DFT results

DFT-r2SCAN run on SiC (space group P63mc), In on Si's site at the Si core of the basal 90° Shockley partial, 4H polytype, Burgers vector 1/3⟨1-100⟩, line along ⟨11-20⟩, glide plane (0001), core structure: glide set, with the double-period reconstruction, one defect per 12.3 Å of line (remark: this method missed its lab check in Si) finished: defect–dislocation interaction energy at defect charge q = -1, with attraction counted as positive = 1.22 eV, defect–dislocation interaction energy at defect charge q = 0, with attraction counted as positive = 1.64 eV
DFT-r2SCAN run on GaAs (space group F-43m, no. 216), Ge on As's site at the As core of the 30° Shockley partial, Burgers vector 1/6⟨112⟩, line along ⟨110⟩, glide plane (111), core structure: glide set, with its core atoms paired along the line, one defect per 16.0 Å of line (remark: this method missed its lab check in Si; includes the potential of a charged line, which depends on the cell) finished: segregation energy to the dislocation with EF at VBM + 0.1 eV, sign chosen so that positive means attraction = 0.61 eV, segregation energy to the dislocation with EF at VBM + 0.65 eV, sign chosen so that positive means attraction = 0.61 eV
DFT-PBEsol run on Ta (space group Im-3m, no. 229), P on Ta's site at the ⟨100⟩ edge dislocation, slip vector ⟨100⟩ on (011), line sense along ⟨011⟩, one defect per 9.3 Å of dislocation length (remark: the same calculation in r2SCAN missed its lab check) finished: Eb to the dislocation, positive if attractive = 2.98 eV
dielectric-dependent r2SCAN hybrid on r2SCAN geometries run on Si (space group Fd-3m), Ir on Si's site at the Lomer edge dislocation, Burgers vector 1/2⟨110⟩, line along ⟨110⟩, glide plane (001), core structure: 5/7 ring, one defect per 15.4 Å of line (remark: the same calculation in r2SCAN missed its lab check; may be much too strong, as the cell's other dislocations add to the shear; the crystal between the cell's cores is strongly sheared) finished: segregation energy from the bulk (charge state +1) to the dislocation core (charge state -1), Fermi level at mid-gap, sign chosen so that positive means attraction = 0.80 eV
dielectric-dependent r2SCAN hybrid on r2SCAN geometries run on Ge (space group Fd-3m, no. 227), interstitial Ge at the perfect screw dislocation, Burgers vector 1/2⟨110⟩, line along ⟨110⟩, core structure: glide set, reconstructed with a double period, one defect per 16.1 Å of line (remark: the same calculation in r2SCAN missed its lab check in Si; an electronic state is unsure; the clean core has a lower form) finished: defect–dislocation interaction energy at defect charge q = 0, with attraction counted as positive = 2.61 eV
dielectric-dependent r2SCAN hybrid on r2SCAN geometries run on InP (space group F-43m, no. 216), O on P's site at the P core of the perfect 60° dislocation, Burgers vector 1/2⟨110⟩, line along ⟨110⟩, glide plane (111), core structure: glide set, with a 5/7 ring and a single period, one defect per 16.7 Å of line (remark: the same calculation in r2SCAN missed its lab check in Si; includes the potential of a charged line, which depends on the cell) finished: defect–dislocation interaction energy at defect charge q = +1, with attraction counted as positive = 1.86 eV